Calculated properties

- orthorhombic Mg2PbGeN4 (Pmn21): PET-OMat-S (machine-learned potential) frequency of the lowest Γ-point optical mode (negative values denote imaginary frequencies) 75.67 cm^-1
- rhombohedral Mg-Lu-Cu-Ag compound MgLuCu3Ag (R3m), same cell size and shape as MgScCu3Ag: DFT-HSE06 frequency of the lowest Γ-point optical mode (negative values denote imaginary frequencies) 86.42 cm^-1